Calculated properties

compound; space group; system; theory; remark; result
CoAg2Cu; Pmm2, #25; Fe substituting for Cu, 1 of 8 replaced; SOGGA; doubtful: it includes the strain energy of another functional's geometry; energy of substitution 0.39 eV
RbKCl2; Fm-3m; (110) surface, 8.1 Å film; r²SCAN; -; ionization potential (IP) 5.76 eV
Rb2LiAsO4; Cmc2_1, #36; N substituting for O (site 3 of 3), 1 of 24 replaced; r²SCAN; doubtful: the cell isn't fully relaxed; "net spin magnetisation per cell 1 Bohr magnetons; highest spin moment of any atom 0.638 Bohr magnetons"
Ge4RuP4; P1, #1; -; PBEsol0; -; computed bandgap 2.59 eV
Li2Cu6ZrTiTe8; F-43m; -; r²SCAN; -; "absorption edge at α = 10 μm⁻¹ 1.873 eV; spectral reflectance at 589 nm 36.79 %; real part of the complex refractive index at 589 nm 3.771; extinction coefficient k at 589 nm 1.049; real part of the complex refractive index at 193 nm 2.039; extinction coefficient k at 193 nm 1.708"
Be2SSe; I-42d, #122; Sb substituting for S, 1 of 8 replaced; r²SCAN+rVV10; doubtful; "net spin magnetisation per cell 0.333 Bohr magnetons; highest spin moment of any atom 0.094 Bohr magnetons"
CsRbY2Se4; P-6m2, #187; (11-20) surface, 8.4 Å thin film; mBEEF; -; ionization potential (IP) 4.67 eV
AuAg15In4; P4/mmm, #123; neutral Ag vacancy (site 5 of 6), 40 atoms per supercell; r²SCAN; -; density of states within about 0.4 eV of the Fermi energy 0.302 states/eV per atom
ZnCdGe2As4; P1; -; GGA-PBEsol; -; ΔE_f -0.08 eV atom⁻¹
Mg3Y3IrAgCu; P3, #143; neutral Cu-on-Mg antisite, 27 atoms per supercell; r²SCAN+SOC; -; density of states within about 0.4 eV of the Fermi energy 0.693 states/eV per atom
Mg2Pt4Pd2B; I4/mmm, #139; -; GGA-PBEsol; without LO-TO splitting; highest optical phonon frequency at Γ 655 cm⁻¹
Y2FePt3Si4; C222, #21; -; r²SCAN; -; "lattice parameter a 5.747 Å; b lattice parameter 5.751 Å; c-axis lattice parameter 9.993 Å"
Sc5Si3; P6_3/mcm, #193; neutral Sc vacancy (15-fold site), 32 atoms per supercell; r²SCAN; -; "average outward displacement of the defect's nearest neighbors 0.012 Å; maximum host-atom displacement Δr_max 0.160 Å"
PtAgCu2; I4/mmm, #139; -; GGA-PBEsol; -; "density of states within about 0.2 eV of the Fermi energy 0.276 states/eV per atom; Fermi velocity averaged over the Fermi surface 8.784 10⁵ m/s; Hill-averaged shear modulus G_H 54.01 GPa; Young's modulus (Voigt–Reuss–Hill average) 147.4 GPa; C11 260.2 GPa; C12 119.4 GPa"
HgZn4S4Se; R3m; Ga substituting for Hg, 1 in 4; r²SCAN; -; "lattice parameter a 3.891 Å; c-axis lattice parameter 48.64 Å; lattice volume change on a per-atom basis -0.496 %"
AgNi5Te8; I-4m2, #119; neutral Ni vacancy (6-fold site), 28 atoms per supercell; LDA; -; density of states within about 0.4 eV of the Fermi energy 0.638 states/eV per atom
Co2AuCuSn4; P-3m1, #164; (10-10) surface, 3.5 Å thin film; r²SCAN; -; surface energy per unit area 0.86 J/m²
Sn3O4; Pbam, #55; (1 0 0) surface, 14.6 Å thin film; HSE06; -; computed minimum direct band gap 1.584 eV
Mo6PtAl; P-4m2, #115; neutral Al-on-Pt antisite, 32-atom supercell, referenced to the pure elements; GGA-PBEsol; -; E_form -0.41 eV
Pd5Pt7Al4; Amm2, #38; -; PET-OMat-S (machine-learned potential); -; compression modulus 187 GPa
La5Si3O; Fmmm, #69; N substituting for O, 1 of 4 replaced; r²SCAN+D3(BJ)-ATM; doubtful: the cells may differ in a second way, such as a distortion that only some of them made, so their differences needn't come from the stated change; density of states within about 0.4 eV of the Fermi energy 0.736 states/eV per atom
CuZrP2; P4/nmm, #129; -; GGA-PBEsol; -; density of states within about 0.4 eV of the Fermi energy 0.290 states/eV per atom
Al2PSb; I-42d, #122; -; HSE06; -; "lattice parameter a 5.823 Å; c-axis lattice parameter 11.55 Å"
HfTiTe4; P-3m1; As substituting for Te (site 2 of 4), 1 in 24; PET-OMat-S (machine-learned potential); doubtful: it includes the strain energy of another functional's geometry; energy of substitution 0.74 eV
Pd3PtCd2; P4/mmm, #123; -; r²SCAN+SOC; -; density of states within about 0.4 eV of the Fermi energy 0.646 states/eV per atom
NiSe; -; (110)-oriented slab, ≈9 Å thick, Se → S substitution at the outermost Se sites; GGA-PBEsol; -; "average nearest-neighbor distance ⟨d_NN⟩ 2.165 Å; vertical height h between the lowest and highest atoms 8.058 Å; shortest interatomic distance between a substituted site and the remainder of the film 2.081 Å"
PdCu3; I4/mmm, #139; (1 0 0) surface, 7.4 Å thin film; GGA-PBEsol; -; surface energy per unit area 1.83 J/m²
Cu6Zn5Al; Cmmm, #65; (0 1 0) surface, 6.3 Å thin film; HSE12s; -; work function Φ 4.59 eV
Pt3In7; Im-3m, #229; Cu substituting for In (4-fold site), 1 of 28 replaced; r²SCAN+SOC; -; density of states within about 0.4 eV of the Fermi energy 0.283 states/eV per atom
CrSnO4; I-4m2, #119; -; GGA-PBEsol; -; computed bandgap 0.00 eV
GdOs2Si2; I4/mmm, #139; (1 0 0) surface, 6.2 Å thin film; HSE06; doubtful: it includes the strain energy of another functional's geometry; surface energy per unit area 2.61 J/m²
Hf6IrSb2; P31m, #157; In substituting for Sb, 1 of 6 replaced; TM; -; density of states within about 0.4 eV of the Fermi energy 0.694 states/eV per atom